Calculated properties

| compound | space group | case | method | longitudinal modulus used as AMSET input [GPa] |
|---|---|---|---|---|
| 1T-stannic selenide | P-3m1 | - | strained cells' stresses (r²SCAN+rVV10) | 59 |
| bismuth indium telluride (Bi3InTe6) | R3m | - | strained cells' stresses (r²SCAN+rVV10) | 43 |
| chalcopyrite ZnSiAs2 | I-42d | - | strained cells' stresses (r²SCAN+rVV10) | 145 |
| gallium sulfide (GaS2) | P-1 | temperature: 900, bands: hse06, carriers: electrons, doping: 19 | strained cells' stresses (r²SCAN) | 34 |
| cadmium beryllium sulfide (CdBeS2) | I-42d | - | strained cells' stresses (r²SCAN) | 123 |
| K2TeSe3 | P21/c | - | strained cells' stresses (r²SCAN+rVV10) | 21 |
| sulvanite-type copper vanadium telluride | - | temperature: 600, carriers: electrons, doping: 19 | strained cells' stresses (r²SCAN+rVV10) | 65 |
| dipotassium sulfite | P-3m1 | - | strained cells' stresses (r²SCAN) | 49 |
| Zn5Te4S | I-4 | temperature: 900, bands: hse06, carriers: electrons, doping: 19 | strained cells' stresses (r²SCAN) | 90 |
| potassium monogermanide | I41/acd | - | strained cells' stresses (r²SCAN) | 32 |
| calcium tin selenide (Ca3SnSe4) | P4/mmm | - | strained cells' stresses (r²SCAN) | 96 |
| cadmium tetraphosphide | P21/c | - | strained cells' stresses (r²SCAN+rVV10) | 112 |
| AlCdSbSe | R3m | - | strained cells' stresses (r²SCAN+rVV10) | 86 |
| MgAg2SiTe4 | I-42m | - | strained cells' stresses (r²SCAN) | 63 |
| potassium mercury tin selenide (K2HgSnSe4) | I-42m | - | strained cells' stresses (r²SCAN+rVV10) | 46 |
| AgZnInSe3 | Cm | - | strained cells' stresses (r²SCAN) | 79 |
| Ti2CaSrGe2O10 | P21 | - | strained cells' stresses (r²SCAN) | 181 |
| Cu2ZnSiTeSe3 | Cm | - | strained cells' stresses (r²SCAN) | 107 |
| silver mercury aluminum sulfide (AgHg2AlS4) | I-4 | - | strained cells' stresses (r²SCAN) | 87 |
| bismuth scandium sulfide (BiSc3S6) | P21/m | - | strained cells' stresses (r²SCAN+rVV10) | 130 |
| Mg5SeS4 | I4/mmm | - | strained cells' stresses (r²SCAN+rVV10) | 153 |
| arsenopyrite-type RuSbTe | - | - | strained cells' stresses (r²SCAN+rVV10) | 234 |
| Ag2SrGeSe4 | I222 | - | strained cells' stresses (r²SCAN) | 60 |
| mercury zinc telluride (HgZn2Te3) | Imm2 | temperature: 600, bands: hse06, carriers: holes, doping: 19 | strained cells' stresses (r²SCAN) | 74 |